Computed values

r2SCAN+rVV10 gives Bi8Te3 (R-3m, no. 166) (remark: without LO-TO splitting) a highest optical phonon frequency at Γ of 135 cm⁻¹.
r2SCAN+rVV10 gives SrCa5Sb4 (C2/m, no. 12) (remark: has imaginary modes; without LO-TO splitting) a highest optical phonon frequency at Γ of 231 cm⁻¹.